Calculated properties

Compound; Symmetry; System; Method; Remark; Result; expt.
ordered Cs0.5Na0.5H; No. 166; -; revTPSS; doubtful; hole mass (harmonic mean over directions) 0.849 m_e; -
Ge1 P2 Pb1; No. 156; -1.2% equibiaxial strain in (0001); PBE0; -; calculated smallest direct gap 1.762 eV; -
Al2 Ga4 P3 Sb3; No. 115; uniaxial strain ε = +1.2% along [110]; GGA-PBE; -; volume 25 Å³ per atom; -
As1 B2 N1; No. 115; -; HSEsol; -; calculated band gap 0.6 eV; -
Mg2GeO4; P-3m1; +1% biaxial strain in the (0001) plane, other dimensions held; GGA-PBE; -; mean electron mass 0.37 electron masses; -
N1 Zr1; No. 194; -; r²SCAN; -; "density of states within about 0.2 eV of the Fermi level 0.262 states/eV per atom; shear modulus (Hill average) 152.9 GPa; Young's modulus (Hill average) 383.3 GPa; elastic constant C11 501.5 GPa; elastic constant C12 147.6 GPa; elastic constant C13 121.3 GPa"; "N1 Zr1 (Fm-3m): shear modulus 160 GPa; N1 Zr1 (fcc, Fm-3m): Young's modulus 495 GPa"
Pb3 S1 Se2; No. 12; +2.4% equibiaxial strain in (001); r²SCAN; -; longest distance from Se to its first shell of neighbours 3.123 Å; -
AgCo3; Pmmm; -; GGA-PBEsol; -; bulk modulus 180 GPa; -
Al1 As4 Ga1 In2; No. 156; pressure: 1.5 GPa; HSE; -; calculated band gap 1.0 eV; -
Ge1 O2 Zn1; No. 36; -; rev-vdW-DF2; -; volume 12 Å³ per atom; -
FeMnCdPb; P4mm; -; GGA-PBEsol; -; calculated band gap 0.0 eV; -
W2S3Se; P-3m1; -; rev-vdW-DF2; -; calculated band gap 0.5 eV; -
ordered WSe1.25Te0.75; No. 6; -; r²SCAN+D3(BJ)-ATM; -; volume 23 Å³ per atom; -
S2 Se1 Sn2 Te1; No. 156; -; r²SCAN+rVV10; -; volume 26 Å³ per atom; -
Hf2 S10 Ti1 Zr2; No. 166; -; SevenNet-l3i5 (machine-learned potential); -; bulk modulus 103 GPa; -
Ag3 K2 Na3 Se4; No. 8; +2% equibiaxial strain in (001); GGA-PBE; -; "lattice constant a 17.98 Å; lattice constant b 4.732 Å; lattice constant c 9.706 Å; density 3.667 g/cm³; mean distance to the nearest neighbour 2.788 Å; shortest distance from Se to its first shell of neighbours 2.480 Å"; -
Mg3ZnO4; P2/m; -; HSE; -; calculated band gap 4.5 eV; -
Co1 Ni1 Si2; No. 26; -1.5% equibiaxial strain in (010); GGA-PBE; -; "lattice constant a 3.081 Å; lattice constant b 5.907 Å; lattice constant c 5.167 Å; density 6.138 g/cm³; mean distance to the nearest neighbour 2.268 Å; shortest distance from Si to its first shell of neighbours 2.250 Å"; -
Ge2 O6 Ti1; No. 21; pressure: 5 GPa; GGA-PBEsol; -; volume 17 Å³ per atom; -
As3 I3 Sb4; No. 12; +1% equibiaxial strain in (001); PBE+D3(BJ); -; volume 30 Å³ per atom; -
C1 Ge7; No. 156; -; GFN1-xTB (tight binding); without LO-TO splitting; top optical phonon 509 cm⁻¹; -
ordered W0.75Mo0.25; No. 10; -; GGA-PBE; -; density of states within about 0.2 eV of the Fermi level 0.491 states/eV per atom; -
Al2 Ca1 Si2; No. 164; keeping the SrAl2Si2 lattice; vdW-DF-C09; -; density of states within about 0.2 eV of the Fermi level 0.119 states/eV per atom; -
Cd5SeTe4; R3m; +1.6% biaxial strain in the (0001) plane; GGA-PBE; -; volume 36 Å³ per atom; -